1. Bi2O3 (space group P3, #143): DD-r2SCANH with spin-orbit coupling excess of the least direct gap over the band gap by DD-r2SCANH 0.04 eV
2. KTlBr4 (space group Pnna, #52): DD-r2SCANH with spin-orbit coupling excess of the least direct gap over the band gap by DD-r2SCANH 0.00 eV
3. CaGe2O5 (space group Pbam, #55): DD-r2SCANH with spin-orbit coupling excess of the least direct gap over the band gap by DD-r2SCANH 0.01 eV
4. GeSi2O6 (space group C2, #5): DD-r2SCANH with spin-orbit coupling excess of the least direct gap over the band gap by DD-r2SCANH 0.18 eV
5. BiGaO3 (space group Cmcm, #63): DD-r2SCANH with spin-orbit coupling excess of the least direct gap over the band gap by DD-r2SCANH 0.47 eV